First-principles data

At the SevenNet-l3i5 (machine-learned potential) level, ScGa₃N₄ in Pm3̄m (+1.5% isotropic strain within the (110) plane) shows a lowest zone-center optical phonon frequency (negative if imaginary) of -137.8 cm^-1.
At the PBEsol+D3(BJ) level, BeMg₃Hg₃Se₇ in R3m (in the unit cell of BeMg₃Hg₃S₇) shows a calculated min. direct gap of 0.516 eV.
According to SevenNet-l3i5 (machine-learned potential), Cu₂SSe in P3m1 (-3% isotropic strain within the (100) plane) has a strain energy per atom of 8.027 meV per atom and a half-trace of the in-plane stress tensor (compression negative) of -2.412 GPa.
At the DFT (PBE) level, NaCuO in Cmme (in the unit cell of AgCuO) shows a max. Γ phonon freq. (computed cell) of 673.4 cm^-1.
At the rev-vdW-DF2 level, Ge₂SSe in Pmn2₁ (-1.5% axial strain in the [100] direction) shows a strain energy per atom of 0.613 meV per atom and a uniaxial stress (tension positive) of -0.718 GPa.
Experiment gives unstrained Mg3Sb2 (hexagonal, P-3m1) a band gap of 0.82 eV. At the HSEsol level, Mg3Sb2 in P-3m1 (-1.5% biaxial strain in the (0001) plane) shows a calculated Eg of 0.71 eV.
At the WC level, GaBNP in P3m1 shows a mean atomic volume of 11.9 Å3/atom.
At the DFT (PBE) level, La₂PtSi₆ in Amm2 (-1.6% isotropic strain within the (001) plane) shows a density of states within about 0.2 eV of the Fermi energy of 0.342 states/eV per atom.
When BN (cubic, F-43m) is measured, the shear modulus is 405 GPa (polycrystal, 298 K, binderless sintered, grain size 2-12 um). When BN (hexagonal, P63/mmc) is measured, the Young's modulus is 35 GPa (ceramic, hot-pressed, perpendicular direction). According to PET-OMat-S+D3(BJ) (machine-learned potential), w-boron nitride has a polycrystalline shear modulus in the Voigt-Reuss-Hill approximation of 387.4 GPa, a Young's modulus (Voigt–Reuss–Hill average) of 866.5 GPa, a stiffness matrix element C11 of 942.7 GPa, a stiffness matrix element C12 of 157.6 GPa, a stiffness matrix element C13 of 32.04 GPa and a stiffness matrix element C33 of 1075 GPa.
At the PET-OMat-S (machine-learned potential) level, HfZr5N6 in P-6m2 (+2.4% biaxial strain in the (11-20) plane) shows a strain energy per atom of 20.03 meV per atom and a half-trace of the in-plane stress tensor (compression negative) of 10.75 GPa.
According to DFT (PBEsol), CrFe3Ge8 in C222 has a density of states within about 0.4 eV of the Fermi energy of 0.594 states/eV per atom, a DOS spin polarization near EF of -9.83 % and a largest atomic spin magnetic moment of 1.358 μ_B.
At the SevenNet-l3i5 (machine-learned potential) level, TiMoCN in P3m1 (+0.5% axial strain in the [0001] direction) shows a mean atomic volume of 10.5 Å3/atom.
At the SevenNet-0 (machine-learned potential) level, alpha-Ti in P63/mmc (-0.8% biaxial strain in the (0001) plane) shows a strain energy per atom of 0.469 meV per atom and a half-trace of the in-plane stress tensor (compression negative) of -0.540 GPa.
According to AM05, KCaZrBiO₆ in F4̄3m (in the unit cell of KCaZrNbO₆) (remark: doubtful) has a directionally averaged hole effective mass (harmonic mean) of 1.365 m₀.
At the DFT (PBE) level, InGaAl₂As₂Sb₂ in C2 shows a mean atomic volume of 28.2 Å3/atom.
According to DFT (PBEsol), Zr₃Ti₂Si₃ in P6₃/mcm has a density of states within about 0.4 eV of the Fermi energy of 0.587 states/eV per atom.
At the DFT (r2SCAN) level, WMo3Te8 in Pm (at 4 GPa) shows a density of states within about 0.4 eV of the Fermi energy of 0.308 states/eV per atom.
At the DFT (PBEsol) level, Mn₃CoCu₂Al₆ in P4/mmm shows a formation energy per atom of -0.30 eV/atom.
According to DFT (r2SCAN), PbSrZr₂O₆ in Amm2 has a crystallographic density Dx of 6.556 g/cm3, a ⟨dNN⟩ of 2.135 angstrom, a lattice constant a of 8.299 angstrom, a b of 5.869 angstrom and a c of 5.963 angstrom.
According to hybrid DFT (HSE06), TaWO4 in P-421m has a calculated Eg of 0.00 eV.
Measurements on unstrained MoN (phase not stated) find a band gap of 0 eV (a metal, no gap). According to DFT (r2SCAN), molybdenum mononitride (MoN) in P6₃/mmc (-2.4% equibiaxial strain in (0001), other strain components zero) has a calculated Eg of 0.00 eV.
According to DFT (PBE), InGaAl₂O₆ in R3 (+0.8% isotropic strain within the (0001) plane) has a calculated min. direct gap of 2.999 eV.
At the DFT (PBE) level, Ta₂VC₃ in I4/mmm shows a density of states within about 0.2 eV of the Fermi energy of 0.397 states/eV per atom.
According to DFT (PBEsol), silicon dioxide (SiO₂) in Pna2₁ (+3.6% axial strain in the [010] direction) has a mean lateral strain ε_lat of 0.258 %.